DD-r2SCAN run on β-Si3N4, point defect H_i, M_tot = 1 μ_B at q = 0, M_tot = 0 μ_B at q = -1, metastable state at q = -1 (remark: one charge is never the lowest (negative U); other motions may carry the capture; one vibration describes it poorly; such barriers missed their lab check, and real ones can be far lower) finished: Marcus capture barrier (electron capture at charge 0) = 0.31 eV
RPBE//rev-vdW-DF2 run on reaction Ru(EtCp)(dmpd)* → Ru(EtCp)* + dmpd* on Ru(0001) precovered with 0.6 dmpd per nm², 1.59 nm² cell, dmpd: 2,4-dimethylpentadienyl (remark: the path may rise further; only an estimate, as no saddle converged; further bonds break past the saddle; the reactant is unbound in this method, so this means little) finished: activation barrier from the adsorbed reactant = 1.37 eV
RPBE//rev-vdW-DF2 run on surface step MoCl5* + B* → MoCl4* + BCl* on the (110) face of molybdenum (remark: a lower path, on which other bonds change too, may exist; only an estimate, as no saddle converged) finished: activation barrier from the separately adsorbed reactants = 0.73 eV
optB88-vdW//PBE0-D3(BJ) run on the gas-phase reaction SiH3OCH(CH3)2 → CH3C(CH3)O + SiH4 (remark: not checked against measurements) finished: reaction enthalpy at 298 K = 119.9 kJ/mol
rev-vdW-DF2 run on HCHO* → CH2* + O* on Al/Co-terminated CoAl(110) finished: C-O distance in the transition state (breaking bond) = 1.79 Å, magnitude of the transition state's imaginary frequency (rigid slab) = 496 cm-1, net Bader charge on the adsorbate in the transition state = -1.53 e, zero-point correction to the forward barrier = -0.06 eV
r2SCAN with spin–orbit coupling + Boltzmann transport with a constant mean free path run on CoHf2P in P2_1/m, r²SCAN geometry, b < a < c setting (remark: not checked against measurements) finished: transverse orbital magnetoresistance Δρ/ρ (averaged over three axes, with field times mean free path at 100 T nm) = 0.73 %, transverse orbital magnetoresistance Δρ/ρ (averaged over three axes, with field times mean free path at 1000 T nm) = 21 %, longitudinal orbital magnetoresistance Δρ/ρ (averaged over three axes, with field times mean free path at 100 T nm) = 0.32 %, longitudinal orbital magnetoresistance Δρ/ρ (averaged over three axes, with field times mean free path at 1000 T nm) = 8.9 %
transition-state theory on CCSD(T)//PBE0-D3(BJ) run on the gas-phase reaction ZrMe4 + H2O → ZrMe3(OH) + CH4 (remark: not checked against measurements; the reactants first form a complex; the barrier from the reactants' complex may be much higher) finished: log10 of the rate per molecule in s⁻¹ under 100 Pa of the co-reactant (200 °C) = 3.9, log10 of the rate per molecule in s⁻¹ under 100 Pa of the co-reactant (300 °C) = 3.8, log10 of the rate per molecule in s⁻¹ under 100 Pa of the co-reactant (400 °C) = 3.7
ωB97M-V//ωB97X-D3(BJ) run on gas-phase dissociative electron attachment e⁻ + IrCp(CO)(NCMe) → Ir(CO)(NCMe)⁻ + Cp, NCMe: acetonitrile (remark: not checked against measurements; far from the other functionals; a ground state's spin is unsure) finished: thermochemical threshold energy at 0 K = 2.93 eV
transition-state theory on rev-vdW-DF2//r2SCAN+rVV10 run on OH-terminated amorphous HfO2 (6.7 OH nm⁻²), reaction O-H* + Ru(PhEt)(Et-chd) → O-Ru(PhEt)(Et-chd·H)* (Ru(PhEt)(Et-chd) = (1-ethyl-1,4-cyclohexadiene)(ethylbenzene)ruthenium), 1.19 nm² slab cell, gas phase at 10 Pa (remark: this method missed its lab check on sticking probabilities; a lower path may exist; a structure isn't fully relaxed; crowded by its periodic images; one patch of a glass that a learned potential made) finished: Arrhenius activation energy of the reaction from the adsorbed state (250 °C) = 1.40 eV, log10 of the rate constant of the reaction from the adsorbed state in s⁻¹ (250 °C) = -1.2, log10 of the reverse rate constant in s⁻¹ (250 °C) = 5.2, log10 of the forward rate per site in s⁻¹, ignoring the reverse reaction (250 °C) = -6.0
optB86b-vdW on r2SCAN geometries run on WC in P-6m2, Si diffusion via vacancies, substitutional on the W site, paired with V_W (remark: the same calculation in r2SCAN missed its lab check) finished: activation energy of diffusion at a fixed vacancy concentration = 2.67 eV
r2SCAN+rVV10 run on free-standing α-Al2O3(0001) slab (corundum, R-3c) with 8 cation layers, reference cell for hkl: 4.8 × 4.8 × 13.0 Å, adsorbate loading per face: 1 HCl per 20 Å² (remark: not checked against measurements; sensitive to the arrangement of H; the k-mesh can miss a band edge) finished: ionisation energy (mean of both faces) = 8.77 eV, electron affinity (mean of both faces) = 2.70 eV, calculated band gap (counting any surface states) = 6.08 eV
PBEsol on rescaled r2SCAN geometries run on Al in Fm-3m, free-standing 0.55 nm diameter [100] nanowire, 6 atoms per repeat, 300 K, current along the wire (remark: not checked against measurements; partly reconstructed from the ideal cut) finished: ballistic conductance = 5.03 G₀, ballistic conductance per cross-sectional area = 1.61 ×10¹⁵ S/m², ratio to the bulk's ballistic conductance per area = 1.04, ratio to the bulk's conductivity (at the same constant relaxation time) = 0.993
r2SCAN + Boltzmann transport with a constant mean free path run on RhMg2 in I4/mmm, r²SCAN geometry (remark: this method missed its lab check) finished: apparent carrier density from the size of the mean Hall coefficient at 295 K = 3.86 ×10²² cm⁻³, Hall mobility at 295 K per nm of mean free path = 1.23 cm²/(V s)
r2SCAN run on amorphous In-Zn-O with In:Zn = 1:1, In atom (bonded to 5 O; to 6 O without the defect; 2.31 Å from the defect) at an O vacancy holding one H (charge -1; as H on metal; the missing O was bonded to 3 In and 1 Zn; nearest metals In at 1.7 Å, In at 2.3 Å, In at 2.5 Å, In at 2.5 Å and Zn at 3.5 Å) (remark: such values missed their lab check, which had only other elements; a learned potential made the glass; it may ionize in a larger cell; metals trap two of the electrons, and in HSE06 such forms are almost never as stable as charge +1) finished: quadrupole coupling C_Q of ¹¹⁵In = 259 MHz, field-gradient asymmetry η = 0.52
B2GP-PLYP-D3(BJ)//ωB97X-D3(BJ) run on dipolar dissociation (DD) channel e⁻ + RuO2I2 → O⁻ + [RuOI2]⁺ + e⁻ (gas phase) (remark: not checked against measurements) finished: thermochemical threshold energy at 0 K = 11.75 eV
r2SCAN run on amorphous mixed oxide of indium, gallium and zinc in the atomic proportions 5:1:3, In atom (bonded to 5 O at 2.02 to 2.21 Å), undefected host, quenched structure no. 2 (remark: such values missed their lab check, which had only other elements; a learned potential made the glass; the sign means little, as η is near 1) finished: quadrupole coupling C_Q of ¹¹⁵In = -177 MHz, field-gradient asymmetry η = 0.97